Task: estimate the HSE result for Cu₂GaPdSc₄ (R3̄m) (remark: doubtful: it includes the strain energy of another functional's geometry).
Answer: formation energy -0.60 eV per atom

Task: estimate the r²SCAN result for a hafnium-on-yttrium substitution in Sc₂Y (P3̄m1) (substitution level 1/9).
Answer: lattice constant a 3.384 Å, lattice constant c 8.202 Å, mean distance from the doped site to its 12 nearest neighbours 3.322 Å and change in volume per atom -1.588 %

Q: What does PET-OMat-S (machine-learned potential) give for Mg₃RuSc₄ (P4/mmm)?
A: The elastic constant C44 is 45.60 GPa, the Poisson's ratio (Hill average) is 0.270, the longitudinal speed of sound in a polycrystal is 5.435 km/s, the transverse speed of sound in a polycrystal is 3.049 km/s and the elastic Debye temperature is 360.4 K.

Q: What does r²SCAN-L give for As substituting for Si in Ti5GeSi2 (Fmmm) (1 in 8)?
A: The density of states within about 0.4 eV of the Fermi level is 1.022 states/eV per atom.

Task: estimate the PET-MAD-S 1.6 (machine-learned potential) result for neutral interstitial nitrogen in C15 Al₂La (supercell of 24 atoms, under aluminum-rich conditions).
Answer: formation energy -1.28 eV

Q: What does r²SCAN+D3(BJ) give for BiN9 (P-1)?
A: The calculated widest gap near the Fermi level is 2.524 eV and the calculated gap between filled and empty levels is 2.524 eV.

Q: What does r²SCAN give for a neutral germanium-site vacancy in Ga₃Ge₂O₁₄Sr₃Ta (P321) (supercell of 46 atoms)?
A: The mean outward shift of the defect site's first shell of neighbours is -0.367 Å and the largest shift of a host atom is 1.593 Å.

Task: estimate the r²SCAN+rVV10 result for P substituting for O in GeO (Pca21) (1 in 16).
Answer: net spin moment of the cell 1 μB and largest spin moment on one atom 0.229 μB

Task: estimate the HSE result for the (110) surface plane of Al₄Ni₃Ru (P4/mmm) (thickness t = 8.3 Å).
Answer: density of states within about 0.2 eV of the Fermi level 0.294 states/eV per atom

Task: estimate the GGA-PBEsol result for Mo substituting for Sb in double perovskite Ba2YSbO6 (Fm-3m) (1 in 4).
Answer: substitution energy -1.05 eV

Task: estimate the HSE result for a neutral indium-site vacancy (site 1 of 3) in ordered Sc₀.₄In₀.₆N (R3m) (supercell of 30 atoms).
Answer: calculated widest gap near the Fermi level 0.958 eV, calculated gap between filled and empty levels 0.958 eV, net spin moment of the cell 3 μB and largest spin moment on one atom 0.635 μB

Task: estimate the r²SCAN+rVV10 result for CrF₆InSc (C2).
Answer: largest spin moment on one atom 3.310 μB

Q: What does r²SCAN+SOC give for a bismuth-on-phosphorus substitution (site 2 of 2) in ordered NbAs₀.₅P₀.₅ (C2) (substitution level 1/9)?
A: The substitution energy is 3.62 eV.

Task: estimate the MS1 result for a neutral Si-on-Pd antisite in Ca2Pd2Si (Fdd2) (30-atom cell, from the pure elements) (remark: doubtful: it includes the strain energy of another functional's geometry).
Answer: formation energy 1.43 eV

Q: What does r²SCAN give for Cl₆Cs₂CuPd (I4/mmm)?
A: The lattice constant a is 7.136 Å and the lattice constant c is 10.07 Å.

Task: estimate the r²SCAN result for neutral antisite molybdenum on the titanium sublattice in AuMoTi₂ (P4/mmm) (supercell of 32 atoms).
Answer: mean outward shift of the defect site's first shell of neighbours 0.000 Å and largest shift of a host atom 0.044 Å